First-principles data

CoPd [R-3m], (10-11) surface, 9.1 Å film by GAM => magnetic moment 1.09 μB/atom
LiYbO2, (001) slab, about 7 Å thick, with iron in place of the outermost ytterbium by HSE06+SOC (remark: 4f moments left out) => magnetic moment 0.83 μB/atom
Sc2Co3Al, (10-10) slab, around 9 Å in thickness, indices relative to the ordered structure's axes by HSE12s => magnetic moment 0.72 μB/atom
Pd3PtNi6 [Pm] by r2SCAN => magnetic moment 0.63 μB/atom
ordered Mg2Hf0.5Zr0.5FeRh4 [No. 139] by SOGGA => magnetic moment 0.53 μB/atom
BaFeTeO6(11-20) surface [No. 149], 7.6 Å slab by PBEsol => magnetic moment 0.44 μB/atom
MnGa3 [P42/mnm] by HSE06 => magnetic moment 0.25 μB/atom
CrAlF6 [R-3], (11-20) surface, 12.4 Å film by r2SCAN+rVV10 => magnetic moment 0.38 μB/atom
Fe3Ir(100) surface [No. 59], 8.0 Å slab by WC (remark: doubtful) => magnetic moment 0.46 μB/atom
NdY3S6 [No. 11] by HSE06 => magnetic moment 0.30 μB/atom
ZrTaCo4 [F-43m] by HSE06 => magnetic moment 0.62 μB/atom
Mg2MnCoNi4N2 [No. 139] by LDA (remark: not the ground state) => magnetic moment 0.38 μB/atom
Nb2V2S5Te3 [Pm] by rev-vdW-DF2 => magnetic moment 0.11 μB/atom
Cr6Rh5Pt(001) surface [No. 71], 16.7 Å slab by r2SCAN => magnetic moment 1.35 μB/atom
CrRu2 [C2/m], (001) surface, 12.0 Å film by r2SCAN (remark: doubtful) => magnetic moment 0.55 μB/atom
AgCoCl3 [No. 36], nanosheet, 1-layer by HSE06+D3 (remark: not the ground state) => magnetic moment 0.60 μB/atom
TaNbWVS8 [No. 25] by rVV10 (remark: doubtful) => magnetic moment 0.15 μB/atom
Cs2K2NiO4 [No. 8] by LDA => magnetic moment 0.22 μB/atom
MnV5Co8Ga2 [No. 38] by PBEsol (remark: doubtful: it relaxed to a cell whose proportions differ from the given one's by over 8%) => magnetic moment 0.84 μB/atom
CrRh4 [No. 87] by r2SCAN => magnetic moment 0.35 μB/atom
Nb5Cr4Fe(110) surface [No. 123], 6.5 Å slab by PBEsol => magnetic moment 0.48 μB/atom
LiCrSe2, (11-20) slab, ≈7-Å-thick layer, film plane {110} in the underlying cubic frame, outermost Li exchanged for K by WC => magnetic moment 0.75 μB/atom
ScHfIrCo(110) surface [No. 216], 4.5 Å slab by PBEsol => magnetic moment 0.00 μB/atom
Ni6AlCu [No. 12] by HISS => magnetic moment 0.47 μB/atom